First-principles data

formula  space group  case  functional  result
NiZnLa₂O₆  C2/m, No. 12  -  r2SCAN+U  electrons per atom (filled shells, La 5d) 1.1; band centre from the valence band top (filled shells, La 5d) -2.58 eV; electrons per atom (filled shells, La 4f) 0.2; band centre from the valence band top (filled shells, La 4f) -1.73 eV; electrons per atom (filled shells, Zn 3d) 9.9; band centre from the valence band top (filled shells, Zn 3d) -4.93 eV
SnInAu₆  I4/mmm, No. 139  119Sn Mössbauer spectrum  r2SCAN  isomer shift against CaSnO3 or SnO2 (Sn) 2.45 mm/s; quadrupole splitting (Sn) 1.03 mm/s; field gradient Vzz (Sn) -12.5 ×10²¹ V/m²; field gradient's asymmetry (Sn) 0.00
W₂V₂TaSi₁₀  I4/mmm, No. 139  -  r2SCAN  reflectance (450 nm) 46 %; reflectance (550 nm) 46 %; reflectance (633 nm) 45 %; reflectance (650 nm) 44 %
Cu₄Mn  I4/m, No. 87  -  r2SCAN  nearest neighbours (Cu–Cu) 2.55 Å; nearest neighbours (Mn–Cu) 2.57 Å